We ran r²SCAN on Pca2₁ Hf₀.₇₅Zr₀.₂₅O₂ with an uncompensated oxygen-vacancy concentration of 6.25% of the O sublattice (stress-free, one quasi-random Hf24Zr8O60 cell, uniform polarization reversal with oxygen crossing the cation planes, through Pbcm) (remark: not checked against measurements) and found that its polarization switching barrier is 137.4 meV per formula unit, its ΔE(reversed − initial), same dopant site occupancy is 9.6 meV per formula unit and its switched charge density along c divided by two (P_s) is 66.4 μC cm⁻². When polar orthorhombic (Pca21) HfO2 with S on 6.25% of the anion sites (stress-free, Hf32O60S4 cell, lowest unconstrained path found for polarization reversal in 32 formula units) is calculated with LDA (remark: not checked against measurements), the polarization switching barrier is 30.0 meV per formula unit. We ran r²SCAN on wurtzite Zn0.67Mg0.33O with Se on 2.08% of the anion sites (stress-free, one quasi-random Zn32Mg16O47Se cell, uniform polarization reversal through the layered hexagonal structure) (remark: not checked against measurements) and found that its polarization switching barrier is 75.6 meV per formula unit, its ΔE(reversed − initial), same dopant site occupancy is 7.5 meV per formula unit and its switched charge density along c divided by two (P_s) is 80.4 μC cm⁻². We ran r²SCAN on polar orthorhombic HfO₂ (space group 29) with cation-site Sc at 6.25% and compensating O vacancies on 1.56% of the O sublattice ((111) film at -3% biaxial strain, one quasi-random Hf30Sc2O63 cell, uniform polarization reversal with the polar and spacer layers swapping roles) (remark: not checked against measurements) and found that its polarization switching barrier is 49.7 meV per formula unit, its ΔE(reversed − initial), same dopant site occupancy is 18.0 meV per formula unit and its switched charge density along c divided by two (P_s) is 54.7 μC cm⁻². We ran HSE06 on r2SCAN+rVV10 geometries on polar orthorhombic HfO₂ (space group 29) with cation-site Sc at 12.5% and compensating O vacancies on 3.12% of the O sublattice ((111) film at 0% biaxial strain, one quasi-random Hf28Sc4O62 cell, uniform polarization reversal through the tetragonal structure) (remark: not checked against measurements; the tetragonal structure is distorted) and found that its polarization switching barrier is 47.6 meV per formula unit. We ran r2SCAN+rVV10 on polar orthorhombic (Pca21) ZrO2 with Ga on 6.25% of the cation sites and compensating vacancies on 1.56% of the O sites ((001) film at +3% biaxial strain, one quasi-random Zr30Ga2O63 cell, lowest unconstrained path found for polarization reversal in 32 formula units) (remark: not checked against measurements; the polar phase is strongly distorted) and found that its polarization switching barrier is 53.2 meV per formula unit. When Mg/Ge co-substituted wurtzite AlN with cation-site fractions of 25% Mg and 25% Ge (stress-free, one quasi-random Al24Mg12Ge12N48 cell, uniform polarization reversal through the layered hexagonal structure) is calculated with GGA-PBEsol (remark: not checked against measurements), the polarization switching barrier is 232.5 meV per formula unit, the ΔE(reversed − initial), same dopant site occupancy is 12.5 meV per formula unit and the switched charge density along c divided by two (P_s) is 129.6 μC cm⁻². We ran r²SCAN on polar orthorhombic ZrO₂ (space group 29) with cation-site La at 6.25% and compensating O vacancies on 1.56% of the O sublattice ((111) film at -1% biaxial strain, one quasi-random Zr30La2O63 cell, uniform polarization reversal with the polar and spacer layers swapping roles) (remark: not checked against measurements) and found that its polarization switching barrier is 37.7 meV per formula unit, its ΔE(reversed − initial), same dopant site occupancy is 28.1 meV per formula unit and its switched charge density along c divided by two (P_s) is 45.1 μC cm⁻². We ran HSE06 on r2SCAN+rVV10 geometries on polar orthorhombic (Pca21) Hf0.5Zr0.5O2 with Al on 6.25% of the cation sites, Gd on 6.25% of the cation sites and compensating vacancies on 3.12% of the O sites (stress-free, one quasi-random Hf14Zr14Al2Gd2O62 cell, lowest unconstrained path found for polarization reversal in 32 formula units) (remark: not checked against measurements) and found that its polarization switching barrier is 55.1 meV per formula unit. When polar orthorhombic (Pca21) Hf0.5Zr0.5O2 with Mg on 6.25% of the cation sites and Ta on 12.5% of the cation sites (stress-free, one quasi-random Hf13Zr13Ta4Mg2O64 cell, uniform polarization reversal with oxygen crossing the cation planes, through Pbcm) is calculated with HSE06 on r2SCAN+rVV10 geometries (remark: not checked against measurements), the polarization switching barrier is 182.7 meV per formula unit. We ran HSE06 on r2SCAN+rVV10 geometries on polar orthorhombic HfO₂ (space group 29) with cation-site Na at 6.25% and compensating O vacancies on 4.69% of the O sublattice (stress-free, one quasi-random Hf30Na2O61 cell, uniform polarization reversal through the tetragonal structure) (remark: not checked against measurements; the path passes a structure below both polar states; the tetragonal structure is distorted) and found that its polarization switching barrier is 10.6 meV per formula unit. We ran GGA-PBEsol on wurtzite AlN with Zn on 16.7% of the cation sites and Hf on 16.7% of the cation sites ((0001) film at -1% biaxial strain, one quasi-random Al32Zn8Hf8N48 cell, uniform polarization reversal through the layered hexagonal structure) (remark: not checked against measurements) and found that its polarization switching barrier is 349.6 meV per formula unit, its ΔE(reversed − initial), same dopant site occupancy is -8.0 meV per formula unit and its switched charge density along c divided by two (P_s) is 125.5 μC cm⁻². We ran r²SCAN on polar orthorhombic HfO₂ (space group 29) with cation-site Gd at 6.25% and compensating O vacancies on 1.56% of the O sublattice ((111) film at +3% biaxial strain, one quasi-random Hf30Gd2O63 cell, uniform polarization reversal with oxygen crossing the cation planes, through Pbcm) (remark: not checked against measurements) and found that its polarization switching barrier is 193.8 meV per formula unit, its ΔE(reversed − initial), same dopant site occupancy is -2.5 meV per formula unit and its switched charge density along c divided by two (P_s) is 76.9 μC cm⁻². When Mg/Hf co-substituted wurtzite-type AlN with cation fractions x_Mg = 12.5% and x_Hf = 12.5% and the dopants successively filling adjacent cation planes normal to [0001] (stress-free, Al36Mg6Hf6N48 cell, lowest unconstrained path found for polarization reversal in 48 formula units) is calculated with GGA-PBEsol (remark: not checked against measurements), the polarization switching barrier is 78.8 meV per formula unit. When Ca/Sn co-substituted wurtzite AlN with cation-site fractions of 16.7% Ca and 16.7% Sn (stress-free, one quasi-random Al32Ca8Sn8N48 cell, lowest unconstrained path found for polarization reversal in 48 formula units) is calculated with HSE06 on r2SCAN+rVV10 geometries (remark: not checked against measurements), the polarization switching barrier is 59.8 meV per formula unit. We ran HSE06 on r2SCAN+rVV10 geometries on wurtzite AlN co-doped with 12.5% Mg and 12.5% Zr on the cation sublattice, with the dopants restricted to every other basal plane (stress-free, Al36Mg6Zr6N48 cell, lowest unconstrained path found for polarization reversal in 48 formula units) (remark: not checked against measurements) and found that its polarization switching barrier is 71.4 meV per formula unit. We ran r²SCAN on Ga/La co-substituted wurtzite AlN with cation-site fractions of 12.5% Ga and 12.5% La (stress-free, one quasi-random Al36Ga6La6N48 cell, lowest unconstrained path found for polarization reversal in 48 formula units) (remark: not checked against measurements) and found that its polarization switching barrier is 44.3 meV per formula unit. When polar orthorhombic Hf₀.₂₅Zr₀.₇₅O₂ (space group 29) with cation-site Ca at 6.25% and compensating O vacancies on 3.12% of the O sublattice (stress-free, one quasi-random Zr23Hf7Ca2O62 cell, uniform polarization reversal with oxygen crossing the cation planes, through Pbcm) is calculated with r2SCAN+rVV10 (remark: not checked against measurements), the polarization switching barrier is 133.7 meV per formula unit, the ΔE(reversed − initial), same dopant site occupancy is 0.3 meV per formula unit and the switched charge density along c divided by two (P_s) is 63.9 μC cm⁻². When Ba/W co-substituted Pca2₁ HfO₂ (Ba on 3.12% of cation sites, W on 3.12% of cation sites) (stress-free, one quasi-random Hf30BaWO64 cell, uniform polarization reversal with oxygen crossing the cation planes, through Pbcm) is calculated with r2SCAN+rVV10 (remark: not checked against measurements), the polarization switching barrier is 150.0 meV per formula unit, the ΔE(reversed − initial), same dopant site occupancy is 1.0 meV per formula unit and the switched charge density along c divided by two (P_s) is 68.0 μC cm⁻². We ran r2SCAN+rVV10 on Ca/Ta co-substituted Pca2₁ Hf₀.₅Zr₀.₅O₂ (Ca on 3.12% of cation sites, Ta on 6.25% of cation sites) (stress-free, one quasi-random Zr15Hf14Ta2CaO64 cell, uniform polarization reversal through the tetragonal structure) (remark: not checked against measurements) and found that its polarization switching barrier is 55.7 meV per formula unit, its ΔE(reversed − initial), same dopant site occupancy is -4.1 meV per formula unit and its switched charge density along c divided by two (P_s) is 54.0 μC cm⁻². We ran r²SCAN on Sr/W co-substituted Pca2₁ Hf₀.₅Zr₀.₅O₂ (Sr on 6.25% of cation sites, W on 6.25% of cation sites) (stress-free, one quasi-random Hf14Zr14Sr2W2O64 cell, lowest unconstrained path found for polarization reversal in 32 formula units) (remark: not checked against measurements) and found that its polarization switching barrier is 6.0 meV per formula unit. We ran r²SCAN on Sc/W co-substituted Pca2₁ HfO₂ (Sc on 12.5% of cation sites, W on 6.25% of cation sites) (stress-free, one quasi-random Hf26Sc4W2O64 cell, lowest unconstrained path found for polarization reversal in 32 formula units) (remark: not checked against measurements) and found that its polarization switching barrier is 35.1 meV per formula unit. When Al,H-codoped polar orthorhombic HfO₂ (Pca2₁) with Al on 6.25% of cation sites and H on 3.12% of anion sites (stress-free, one quasi-random Hf30Al2O62H2 cell, uniform polarization reversal through the tetragonal structure) is calculated with HSE06 on r2SCAN+rVV10 geometries (remark: not checked against measurements; the tetragonal structure is distorted), the polarization switching barrier is 63.3 meV per formula unit. We ran GGA-PBEsol on Ca/Sn co-substituted wurtzite GaN with cation-site fractions of 25% Ca and 25% Sn (stress-free, one quasi-random Ga24Ca12Sn12N48 cell, uniform polarization reversal through the layered hexagonal structure) (remark: not checked against measurements) and found that its polarization switching barrier is 213.9 meV per formula unit and its ΔE(reversed − initial), same dopant site occupancy is 2.4 meV per formula unit. We ran LDA on polar orthorhombic (Pca21) HfO2 with La on 3.12% of the cation sites and V on 3.12% of the cation sites (stress-free, one quasi-random Hf30LaVO64 cell, uniform polarization reversal with oxygen crossing the cation planes, through Pbcm) (remark: not checked against measurements) and found that its polarization switching barrier is 142.3 meV per formula unit, its ΔE(reversed − initial), same dopant site occupancy is -1.9 meV per formula unit and its switched charge density along c divided by two (P_s) is 70.1 μC cm⁻². We ran HSE06 on r2SCAN+rVV10 geometries on Li/Ta co-substituted wurtzite AlN with cation-site fractions of 4.17% Li and 4.17% Ta (stress-free, one quasi-random Al44Li2Ta2N48 cell, uniform polarization reversal through the layered hexagonal structure) (remark: not checked against measurements) and found that its polarization switching barrier is 156.4 meV per formula unit. We ran LDA on Al/Ta co-substituted Pca2₁ ZrO₂ (Al on 6.25% of cation sites, Ta on 6.25% of cation sites) ((001) film at 0% biaxial strain, one quasi-random Zr28Al2Ta2O64 cell, uniform polarization reversal through the tetragonal structure) (remark: not checked against measurements) and found that its polarization switching barrier is 30.6 meV per formula unit, its ΔE(reversed − initial), same dopant site occupancy is 2.9 meV per formula unit and its switched charge density along c divided by two (P_s) is 51.4 μC cm⁻². When polar orthorhombic Hf₀.₇₅Zr₀.₂₅O₂ (space group 29) with cation-site Gd at 6.25% and compensating O vacancies on 1.56% of the O sublattice (stress-free, one quasi-random Hf23Zr7Gd2O63 cell, uniform polarization reversal with oxygen crossing the cation planes, through Pbcm) is calculated with GGA-PBEsol (remark: not checked against measurements), the polarization switching barrier is 152.5 meV per formula unit, the ΔE(reversed − initial), same dopant site occupancy is 2.7 meV per formula unit and the switched charge density along c divided by two (P_s) is 66.5 μC cm⁻². When Si/Ce co-substituted Pca2₁ ZrO₂ (Si on 3.12% of cation sites, Ce on 3.12% of cation sites) (stress-free, one quasi-random Zr30SiCeO64 cell, uniform polarization reversal through the tetragonal structure) is calculated with GGA-PBEsol (remark: not checked against measurements; probably an upper bound), the polarization switching barrier is 12.0 meV per formula unit. We ran GGA-PBEsol on polar orthorhombic (Pca21) ZrO2 with Be on 3.12% of the cation sites and compensating vacancies on 1.56% of the O sites ((001) film at 0% biaxial strain, one quasi-random Zr31BeO63 cell, uniform polarization reversal with the polar and spacer layers swapping roles) (remark: not checked against measurements) and found that its polarization switching barrier is 24.6 meV per formula unit, its ΔE(reversed − initial), same dopant site occupancy is -4.8 meV per formula unit and its switched charge density along c divided by two (P_s) is 46.4 μC cm⁻². When polar orthorhombic Hf₀.₅Zr₀.₅O₂ (space group 29) with cation-site Sr at 6.25% and compensating O vacancies on 3.12% of the O sublattice ((111) film at -2% biaxial strain, one quasi-random Hf15Zr15Sr2O62 cell, uniform polarization reversal with oxygen crossing the cation planes, through Pbcm) is calculated with LDA (remark: not checked against measurements), the polarization switching barrier is 119.6 meV per formula unit, the ΔE(reversed − initial), same dopant site occupancy is 1.1 meV per formula unit and the switched charge density along c divided by two (P_s) is 63.5 μC cm⁻². When the polar Pca2₁ phase of ZrO₂ with 12.5 cat.% Ce ((001) film at -2% biaxial strain, one quasi-random Zr28Ce4O64 cell, uniform polarization reversal with oxygen crossing the cation planes, through Pbcm) is calculated with r2SCAN+rVV10 (remark: not checked against measurements), the polarization switching barrier is 118.6 meV per formula unit, the ΔE(reversed − initial), same dopant site occupancy is -0.2 meV per formula unit and the switched charge density along c divided by two (P_s) is 70.2 μC cm⁻².